Calculated properties

crystal; symmetry; measured; method; theoretical smallest direct band-gap energy E_g,dir [eV]
Cs2Hg6S7; P42nm; band gap = 1.64 eV (direct); revPBE; 0.61